Computed values

Na2Fe2MoO5 (P21) by r²SCAN+U => net magnetization 0.00 μB per atom
PbBiO₂Br (lead bismuth oxybromide) (P4/mmm) by r²SCAN+rVV10 => net magnetization 0.00 μB per atom
CePtSi (P-6m2) by r2SCAN meta-GGA => net magnetization 0.00 μB per atom
yttrium nickel silicide (YNi₄Si) (Cmmm) by r2SCAN meta-GGA => net magnetization 0.00 μB per atom
titanium iridium silicide (TiIrSi) (P-62m) by r2SCAN meta-GGA => net magnetization 0.00 μB per atom
lithium copper fluoride (Li₄CuF₆) (C2/m) by r2SCAN meta-GGA (remark: the magnetic order is undecided) => net magnetization 0.09 μB per atom
LiInSn₂ intermetallic (P2₁2₁2₁) by r2SCAN meta-GGA => net magnetization 0.00 μB per atom
Ag₂FeIO₆ (R-3) by r²SCAN+rVV10 => net magnetization 0.00 μB per atom
scheelite-type lead tungstate (I4₁/a) by r²SCAN+rVV10 => net magnetization 0.00 μB per atom
lead titanium oxide (PbTi₂O₆) (P-31m) by HSEsol => net magnetization 0.00 μB per atom
barium rhodium nitride (BaRhN) (P6₃/mmc) by r²SCAN+rVV10 => net magnetization 0.00 μB per atom
Er₃O₃ICl₂ (C2/m) by DFT (PBE) (remark: 4f moments left out) => net magnetization 0.00 μB per atom
copper iron chloride (CuFeCl₄) (I-4) by r²SCAN+U (remark: the magnetic order is undecided) => net magnetization 0.83 μB per atom
Mn₂FeAsO₈ (Immm) by r²SCAN+U => net magnetization 0.00 μB per atom
cesium molybdenum chloride (CsMoCl₃) (Cmcm) by r²SCAN+U+rVV10 => net magnetization 0.00 μB per atom
Sr₃AsTe₂ (P6₃/mcm) by DFT (PBE) => net magnetization 0.00 μB per atom